First-principles data

Calculations on the (11-20) CaYSeS surface [R3m, no. 160] (film thickness 4.0 Å) with HISS yield a workfunction of 2.59 eV.
Calculations on an isolated sheet of VMn₃Te₈ [R-3m, no. 166] (layer count 1) with r²SCAN+rVV10 yield a workfunction of 4.98 eV.
Calculations on a neutral vacant Rh site in a sheet of Nb₂RhS₆ (cell size N_atoms = 45) with GGA-PBEsol yield a workfunction of 5.95 eV.
Calculations on the (110) MoRh₂Al surface [P4/mmm, no. 123] (film thickness 6.0 Å) with vdW-DF-cx yield a workfunction of 4.79 eV.
With HSE, we obtain for the (10-10) Y₃AgAl₃Ge₂ surface [P-62m, no. 189] (film thickness 12.1 Å) a workfunction of 2.87 eV.
With GGA-PBEsol, we obtain for the (11-20) TiTaW surface [P3m1, no. 156] (film thickness 9.0 Å) a workfunction of 4.74 eV.
With HSE, we obtain for the (11-20) YNi₄ZnSn₂ surface [R-3m, no. 166] (film thickness 8.4 Å) a workfunction of 4.31 eV.
With r²SCAN, we obtain for the (110) surface of BaSr2In3 [P4/mmm] (8.6 Å film) a workfunction of 3.14 eV.
With GGA-PBEsol, we obtain for the (101) LaNi₄Ge₂ surface [I4/mcm, no. 140] (film thickness 5.2 Å) a workfunction of 3.66 eV.
With DFT-LDA, we obtain for the (110) surface of TiRuCoAl [F-43m] (4.2 Å film) a workfunction of 4.83 eV.
With r²SCAN, we obtain for a (001) surface slab of Ba₄PtP (with a thickness of about 10 Å, orientation given in the ordered crystal's own axes) a workfunction of 2.31 eV.
With HSE, we obtain for a (110) surface slab of Rh₅CoAl₄ (slab thickness of about 8 Å) a workfunction of 4.66 eV.